According to PET-OMat-S (machine-learned potential), NaMnSe2 [I-4m2] (remark: without LO-TO splitting) has a highest zone-center phonon frequency of 261 cm⁻¹.
At the PBEsol level, Hf3PbO8 (hafnium lead oxide) [Immm] ((001) biaxial strain, ε = -1%) (remark: without LO-TO splitting) shows a highest zone-center phonon frequency of 774 cm⁻¹.
According to HSE06, KNa2TlBrCl3 [Pm] (under biaxial strain of +3% in the (001) plane, other dimensions fixed) (remark: without LO-TO splitting) has a highest zone-center phonon frequency of 151 cm⁻¹.
According to HSE06, Rh5Ge3 [Cmmm] (remark: without LO-TO splitting) has a highest zone-center phonon frequency of 310 cm⁻¹.
According to r2SCAN, Ga2AsSb [Cm] (+3% uniaxial strain along [100], other dimensions held) (remark: without LO-TO splitting) has a highest zone-center phonon frequency of 244 cm⁻¹.
At the MACE-MPA-0 (machine-learned potential) level, Cd2InBiO6 [R3] (remark: without LO-TO splitting) shows a highest zone-center phonon frequency of 584 cm⁻¹.
At the PET-OMat-S (machine-learned potential) level, Sc2SiTe [R-3m] ((10-10) biaxial strain, ε = -1%) (remark: without LO-TO splitting) shows a highest zone-center phonon frequency of 309 cm⁻¹.
At the PBEsol level, HfNb2V3N6 (hafnium niobium vanadium nitride) [P312] (remark: without LO-TO splitting) shows a highest zone-center phonon frequency of 629 cm⁻¹.